Simulation summary

| Formula | Case | Theory | Remark | Result |
|---|---|---|---|---|
| on Pt(111), the step Pt(cyclo-CH₂CH₂CHCHCH₂CHCHCH)(a) → Pt(a) + cyclo-CH₂CH₂CHCHCH₂CHCHCH(a) | - | r2SCAN+rVV10//rev-vdW-DF2 | the same calculation in rev-vdW-DF2 missed its lab check; the saddle has no imaginary mode on a rigid slab; the barrier may be too low, as DFT didn't follow the whole path; the barrier may be far too high, as the path may not begin at the reactant's lowest pose; DFT didn't follow the whole path | energy barrier for the surface reaction from the adsorbed initial state 1.27 eV |
| reaction Si3H8* → SiH3SiH2* + SiH3* on Si-terminated CoSi2(111) precovered with 3.4 (EtCp) per nm² | 1.49 nm² cell | optB88-vdW//rev-vdW-DF2 | the same calculation in rev-vdW-DF2 missed its lab check on clean surfaces' barriers; the layer has a lower arrangement that the search missed; only an estimate, as no saddle converged | energy barrier for the surface reaction from the adsorbed initial state 3.06 eV; apparent activation energy relative to the gas-phase reactant 2.43 eV |
| bond scission of adsorbed AlH(CH₃) that gives AlH* and CH₃* on the Al-terminated (100) surface of NiAl | - | r2SCAN+rVV10//rev-vdW-DF2 | the same calculation in rev-vdW-DF2 missed its lab check | energy barrier for the surface reaction from the adsorbed initial state 0.81 eV |
| reaction Al(CH₃CH(CH₂)CH₃)3Br* → Al(CH₃CH(CH₂)CH₃)2Br* + CH₃CH(CH₂)CH₃* on Al-terminated D023-ZrAl₃(110) | - | RPBE//rev-vdW-DF2 | only an estimate, as no saddle converged | energy barrier for the surface reaction from the adsorbed initial state 0.23 eV |
| cleavage of hydrogen from surface-bound CH₃CH₂CH₂CH₂, with CH₃CH₂CH₂CH and H both staying adsorbed, on Ni₂Al₃(10-11) terminated by aluminum | - | optB88-vdW//rev-vdW-DF2 | the same calculation in rev-vdW-DF2 missed its lab check | energy barrier for the surface reaction from the adsorbed initial state 1.45 eV |
| HCOOH* → HCOO* + H* on Mo(110) precovered with 4.5 N(CH₃)₂/nm² | 1.12 nm² cell | RPBE//rev-vdW-DF2 | the layer rearranges into a higher form than its reference, and a lower one may exist; the barrier may be too high, as the path starts above the reactants' lowest state; the reactant is unbound in this method, so this means little | energy barrier for the surface reaction from the adsorbed initial state 0.26 eV |
| the reaction CH3CH(CH3)OH* → CH3CH(CH2)OH* + H* on Ru(0001) precovered with 2.9 PF3 per nm² | 1.02 nm² cell | rev-vdW-DF2 | this method missed its lab check on clean surfaces' barriers | energy barrier for the surface reaction from the adsorbed initial state 0.58 eV; ΔETS relative to the clean surface (gas-phase reference for both) -0.20 eV |
| Rh(acac)3* → Rh(CH₃C(O)CHC(CH₂)O)(acac)2* + H* step on rhodium (211) bearing 5.6 adsorbed Al atoms per nm² | 1.78 nm² cell, acac: acetylacetonate | rev-vdW-DF2 | this method missed its lab check on clean surfaces' barriers | energy barrier for the surface reaction from the adsorbed initial state 0.38 eV; apparent activation energy relative to the gas-phase reactant -2.57 eV; ΔETS relative to the clean surface (gas-phase reference for both) -0.16 eV |
| reaction Al(N(CH3)2)(Me-amd)* → Al(Me-amd)* + N(CH3)2* on Al/Cu-terminated θ-CuAl2(101) | Me-amd: N,N'-dimethylacetamidinate | RPBE//rev-vdW-DF2 | - | energy barrier for the surface reaction from the adsorbed initial state 0.72 eV |
| dissociation of adsorbed N₂O into adsorbed N₂ and O on Ir(111) with 1.9 preadsorbed Cp ligands per nm² | 1.61 nm² cell | RPBE//rev-vdW-DF2 | the layer rearranges into a lower form than its reference; the layer has a lower arrangement that the search missed; counts from the reactant's rearranged layer; the top may be too high, as its layer is in a higher form than the reactant's; the reactant is unbound in this method, so this means little | energy barrier for the surface reaction from the adsorbed initial state 0.01 eV |
| surface dissociation step RuF₅* + * → RuF₄* + F* on Al/Ru-terminated RuAl(110) | - | RPBE//rev-vdW-DF2 | it probably has a faster way to split; further bonds break past the saddle | energy barrier for the surface reaction from the adsorbed initial state 0.04 eV; apparent activation energy relative to the gas-phase reactant -3.78 eV |
| the reaction AlCl* → Al* + Cl* on Al/Cu-terminated η2-CuAl(001) (axes b < c < a) | - | RPBE//rev-vdW-DF2 | - | energy barrier for the surface reaction from the adsorbed initial state 0.31 eV; apparent activation energy relative to the gas-phase reactant -1.11 eV |
| cleavage of Si₃H₈* into SiH₃SiH₂SiH₂* and H* on CsCl-structured RuSi(110) with Ru/Si termination and 14.4 preadsorbed Si per nm² | 0.97 nm² cell | RPBE//rev-vdW-DF2 | the reactant is unbound in this method, so this means little | energy barrier for the surface reaction from the adsorbed initial state 0.79 eV |
| dissociation of adsorbed SiBr₂CH₃ into adsorbed CH₃ and SiBr₂ on the (110) surface of tetragonal MoSi₂, Mo/Si-terminated | - | r2SCAN+rVV10//rev-vdW-DF2 | the same calculation in rev-vdW-DF2 missed its lab check | energy barrier for the surface reaction from the adsorbed initial state 1.56 eV |
| the reaction CH3C(CH2)CH3* → CH3C(CH)CH3* + H* on Ni(111) | - | optB88-vdW//rev-vdW-DF2 | the same calculation in rev-vdW-DF2 missed its lab check | energy barrier for the surface reaction from the adsorbed initial state 0.64 eV; apparent activation energy relative to the gas-phase reactant -0.41 eV |
| reaction TiCpCl3* → TiCl3* + (Cp)* on Si-terminated C54-TiSi2(111) precovered with 3.7 N(CH3)2 per nm² | 1.36 nm² cell | r2SCAN+rVV10//rev-vdW-DF2 | the same calculation in rev-vdW-DF2 missed its lab check on clean surfaces' barriers; the surface itself rearranges; the layer rearranges into a higher form than its reference, and a lower one may exist; a lower path may have been missed; only an estimate, as no saddle converged | energy barrier for the surface reaction from the adsorbed initial state 3.57 eV; apparent activation energy relative to the gas-phase reactant 2.87 eV |